A free-standing 2D crystal of Sb4S2SeTe3 (Cm, no. 8) (1L) was studied in sX-LDA (remark: doubtful), where its electron affinity (EA) equals 5.4 eV. Within PBEsol+D3(BJ), a sheet of SnSe2 (R-3m) (2 layers) is found to have an electron affinity (EA) of 5.2 eV. In experiments on SnSe2 (P-3m1), the electron affinity is 5.18 eV (n-type). a (100)-oriented BaCaCdAs2 surface (Cmc2_1, no. 36) (8.8 Å thick film) was studied in TM, where its electron affinity (EA) equals 3.0 eV. A (010) surface slab of Sr2Zn3O5 (around 8 Å in thickness, indices relative to the ordered structure's axes, outermost Zn exchanged for Cd) was studied in DFT (PBEsol), where its electron affinity (EA) equals 3.2 eV. a (100)-oriented La5PAs4 surface (Immm, no. 71) (8.6 Å thick film) was studied in r2SCAN meta-GGA, where its electron affinity (EA) equals 3.1 eV. Within HSE06+D3, a free-standing 2D crystal of ZrP2O6F2 (P-3m1, no. 164) (1L) is found to have an electron affinity (EA) of 3.1 eV. Within HSE06 hybrid DFT, a (010)-oriented Ca2MgWN4 surface (Pmn2_1, no. 31) (12.8 Å thick film) is found to have an electron affinity (EA) of 1.2 eV. Within DFT-LDA, the (010) surface of HgZn2Te3 (Imm2) (13.2 Å film) is found to have an electron affinity (EA) of 3.9 eV. Within r2SCAN meta-GGA, a (100)-oriented Zn6S5Se surface (C2, no. 5) (11.5 Å thick film) is found to have an electron affinity (EA) of 3.5 eV. Within r2SCAN+D3(BJ), a sheet of Bi3InSb2Te9 (Cm) (1 layer) (remark: doubtful) is found to have an electron affinity (EA) of 4.5 eV. Within r2SCAN meta-GGA, a (100)-oriented KCd2F5 surface (Immm, no. 71) (5.2 Å thick film) is found to have an electron affinity (EA) of 3.5 eV. Within DFT (PBEsol), a (100)-oriented Ge2STe surface (P2_1/m, no. 11) (5.8 Å thick film) (remark: doubtful: the cell's symmetry or starting geometry may have kept it from a lower structure) is found to have an electron affinity (EA) of 3.4 eV.